Calculated properties

Mg4Hf4Cu3AgZn4 (space group P-43m, #215) / rMS-RPBEl (remark: doubtful: it includes the strain energy of another functional's geometry) / ΔEf: -0.15 eV atom⁻¹
NaSbTe2 (space group R3m, #160) / DFT-r2SCAN / ΔEf: -0.52 eV atom⁻¹
MoCr3Al2C2 (space group P3m1, #156) / r2SCAN+rVV10 / ΔEf: -0.11 eV atom⁻¹
HfWO4 (space group P4/nmm) / LAK (remark: doubtful: it includes the strain energy of another functional's geometry) / ΔEf: -2.69 eV atom⁻¹
Al2Ga2PAs3 (space group F-43m, #216) / DFT-PBEsol / ΔEf: -0.40 eV atom⁻¹
CsOsF6 (space group R-3m) / DFT-r2SCAN (remark: doubtful: two programs disagree under PBEsol) / ΔEf: -2.38 eV atom⁻¹
Ta4WCr3N4 (space group Amm2) / DFT-r2SCAN / ΔEf: -0.82 eV atom⁻¹
Ba3GeTe4 (space group P4/mmm, #123) / DFT-HSE06 / ΔEf: -1.41 eV atom⁻¹
Pd4In3Sn3 (space group P2/c) / OFR2 (remark: doubtful: it includes the strain energy of another functional's geometry) / ΔEf: -0.41 eV atom⁻¹
Fe7Ru (space group Fm-3m, #225) / DFT-HSE06 / ΔEf: 0.04 eV atom⁻¹
Sr2NiTeO6 (space group I4/m, #87) / r2SCAN+rVV10 (remark: not the ground state; doubtful: it includes the strain energy of another functional's geometry) / ΔEf: -2.26 eV atom⁻¹
Au3Ag4 (space group I4/mmm, #139) / r2SCAN+D3(BJ)-ATM+SOC (remark: doubtful: it includes the strain energy of another functional's geometry) / ΔEf: -0.02 eV atom⁻¹
Nb4CO2N (space group P4/mmm, #123) / DFT-PBEsol / ΔEf: -1.22 eV atom⁻¹
In6TeSe2S3 (space group P3m1, #156) / DFT-r2SCAN (remark: doubtful: it includes the strain energy of another functional's geometry) / ΔEf: -0.63 eV atom⁻¹
TaNi2Al3 (space group P4/mmm, #123) / MS0 (remark: doubtful: it includes the strain energy of another functional's geometry) / ΔEf: -0.56 eV atom⁻¹
Y2C3N6 (space group C2/m) / DFT-HSE06 (remark: doubtful: it includes the strain energy of another functional's geometry) / ΔEf: -0.89 eV atom⁻¹